## reaction Ni(iPr-dad)2* → Ni(iPr-dad)* + iPr-dad* on Al/Ni-terminated NiAl(110) precovered with 12.2 Al per nm², 1.64 nm² cell, iPr-dad: 1,4-diisopropyl-1,4-diazabutadiene
r2SCAN+rVV10//rev-vdW-DF2 results
remark: the same calculation in rev-vdW-DF2 missed its lab check on clean surfaces' barriers; the barrier may be too high, as the path starts above the reactants' lowest state; no saddle was found on the path
energy of the proposed path's top above the adsorbed reactant: 1.33 eV
energy of the proposed path's top relative to the gas-phase reactant: 0.08 eV

## surface reaction SiH₃SiH₂SiH₂* → SiH₂SiH₂* + SiH₃* on the Si termination of HfSi(210) indexed with b < c < a
r2SCAN+rVV10//rev-vdW-DF2 results
remark: the same calculation in rev-vdW-DF2 missed its lab check; an adsorbate has partly split; no saddle was found on the path
energy of the proposed path's top above the adsorbed reactant: 0.37 eV

## CH₃CH(CH₂)CH₃ transfer from adsorbed Al(CH₃CH(CH₂)CH₃)(Cp) to the Al/Ru-terminated RuAl(110) surface leaving adsorbed Al(Cp)
r2SCAN+rVV10//rev-vdW-DF2 results
remark: the same calculation in rev-vdW-DF2 missed its lab check; an adsorbate's ring lies on the surface, and has nearly left its metal; the barrier may be far too high, as the top wasn't joined to the reactant; no saddle, as the path falls straight to the products; the slab's lower magnetic state isn't used
energy of the proposed path's top above the adsorbed reactant: 0.77 eV

## reaction Co(iPr-amd)2* → Co(iPr-amd)* + iPr-amd* on Co/Si-terminated CoSi(100), iPr-amd: N,N'-diisopropylacetamidinate
optB88-vdW//rev-vdW-DF2 results
remark: the same calculation in rev-vdW-DF2 missed its lab check; close to its periodic image, so may depend on the cell's size; no saddle was found on the path
energy of the proposed path's top above the adsorbed reactant: 0.00 eV
energy of the proposed path's top relative to the gas-phase reactant: -4.43 eV

## the reaction IrCl(CO)3* → IrCl(CO)2* + CO* on Si-terminated IrSi(011) (axes b < a < c) precovered with 7.6 I per nm², 1.57 nm² cell
optB88-vdW//rev-vdW-DF2 results
remark: the same calculation in rev-vdW-DF2 missed its lab check on clean surfaces' barriers; no saddle was found on the path
energy of the proposed path's top above the adsorbed reactant: 0.70 eV
energy of the proposed path's top relative to the gas-phase reactant: -0.05 eV

## decomposition of surface-bound AlBr₂ to surface-bound AlBr and bromine adatom on Mo(110)
RPBE//rev-vdW-DF2 results
remark: no saddle, as the path falls straight to the products; the top lies below the separated reactants or products
energy of the proposed path's top above the adsorbed reactant: -0.08 eV

## HI* → H* + I* on F-precovered Rh(111) (11.9 F/nm²), 1.01 nm² of surface per periodic cell
r2SCAN+rVV10//rev-vdW-DF2 results
remark: the same calculation in rev-vdW-DF2 missed its lab check on clean surfaces' barriers; an adsorbed state may be short-lived; no saddle, as the path falls straight to the products; the slab's lower magnetic state isn't used
energy of the proposed path's top above the adsorbed reactant: 0.26 eV

## the reaction Al(C2H5)2Br* → Al(C2H5)Br* + C2H5* on Al-terminated D023-ZrAl3(110)
RPBE//rev-vdW-DF2 results
remark: no saddle, as the path falls straight to the products; the top lies below the separated reactants or products
energy of the proposed path's top above the adsorbed reactant: -0.04 eV
energy of the proposed path's top relative to the gas-phase reactant: -0.57 eV

## decomposition of Al(C2H5)2(Cp)* into Al(C₂H₅)₂* and (Cp)* on Al/Co-terminated CoAl(110)
RPBE//rev-vdW-DF2 results
remark: an adsorbate's ring lies on the surface, and has nearly left its metal; the program warned about an electronic state; no saddle was found on the path
energy of the proposed path's top above the adsorbed reactant: 0.26 eV

## reaction IrCp(CO)2* → Ir(CO)2* + (Cp)* on Ir(211) precovered with 7.7 O per nm², 1.82 nm² of surface per periodic cell
RPBE//rev-vdW-DF2 results
remark: an adsorbed state may be short-lived; the barrier may be too high, as the path starts above the reactants' lowest state; no saddle was found on the path; the reactant is unbound in this method, so this means little
energy of the proposed path's top above the adsorbed reactant: 0.38 eV

## chlorine transfer to the surface (MoO₂Cl₂* → MoO₂Cl* + Cl*) on tetragonal MoSi₂(112) with Si termination and an initial Cl adatom density of 4.8 nm⁻², 1.24 nm² of surface per periodic cell
r2SCAN+rVV10//rev-vdW-DF2 results
remark: the same calculation in rev-vdW-DF2 missed its lab check on clean surfaces' barriers; the surface itself rearranges; the layer rearranges into a higher form than its reference, and a lower one may exist; no saddle, as the path falls straight to the products; the top lies below the separated reactants or products
energy of the proposed path's top above the adsorbed reactant: -0.16 eV
energy of the proposed path's top relative to the gas-phase reactant: -2.72 eV

## Si₃H₈* → SiH₃SiHSiH₃* + H* on NiSi(111) (Ni/Si-terminated) with 0.6 nm⁻² of preadsorbed 1,4-diisopropyl-1,4-diazabutadiene, 1.54 nm² cell, iPr-dad: 1,4-diisopropyl-1,4-diazabutadiene
optB88-vdW//rev-vdW-DF2 results
remark: the same calculation in rev-vdW-DF2 missed its lab check on clean surfaces' barriers; an adsorbed state may be short-lived; getting through the layer probably has a higher barrier; no saddle, as the path falls straight to the products
energy of the proposed path's top above the adsorbed reactant: 0.15 eV

## decomposition Al(C₂H₅)₃* → Al(C₂H₅)₂* + C₂H₅* on θ-CuAl₂(101) with Al/Cu termination
optB88-vdW//rev-vdW-DF2 results
remark: the same calculation in rev-vdW-DF2 missed its lab check; it probably has a faster way to split; no saddle, as the path falls straight to the products
energy of the proposed path's top above the adsorbed reactant: 0.08 eV
energy of the proposed path's top relative to the gas-phase reactant: -1.15 eV

## the reaction WO2* → WO* + O* on Si-terminated tetragonal WSi2(112) precovered with 12.1 O per nm², 1.24 nm² cell
r2SCAN+rVV10//rev-vdW-DF2 results
remark: the same calculation in rev-vdW-DF2 missed its lab check on clean surfaces' barriers; the surface itself rearranges; the layer rearranges into a higher form than its reference, and a lower one may exist; an adsorbed state may be short-lived; may include a further rebuilding of the surface; no saddle, and the path may rise further
energy of the proposed path's top above the adsorbed reactant: 1.81 eV

## reaction Al(C2H5)2(acac)* → Al(C2H5)2* + acac* on Al/Cu-terminated η2-CuAl(001) (axes b < c < a), acac: acetylacetonate
optB88-vdW//rev-vdW-DF2 results
remark: the same calculation in rev-vdW-DF2 missed its lab check; no saddle, and the path may rise further
energy of the proposed path's top above the adsorbed reactant: 1.49 eV
energy of the proposed path's top relative to the gas-phase reactant: -1.03 eV

## reaction Ru(chd)(CO)3* → Ru(cyclo[CH2CHCHCHCHCH])(CO)3* + H* on Ru(10-15) precovered with 1.2 chd per nm², 1.69 nm² cell, chd: 1,3-cyclohexadiene
r2SCAN+rVV10//rev-vdW-DF2 results
remark: the same calculation in rev-vdW-DF2 missed its lab check on clean surfaces' barriers; an adsorbed state may be short-lived; no saddle, as the path falls straight to the products
energy of the proposed path's top above the adsorbed reactant: 0.21 eV

## the reaction Si3H8* → SiH3SiH2* + SiH3* on Si-terminated Mo3Si(110) precovered with 5.9 I per nm², 1.35 nm² cell
r2SCAN+rVV10//rev-vdW-DF2 results
remark: the same calculation in rev-vdW-DF2 missed its lab check on clean surfaces' barriers; it may split as it lands; the layer rearranges into a higher form than its reference, and a lower one may exist; no saddle, and the path may rise further
energy of the proposed path's top above the adsorbed reactant: 1.68 eV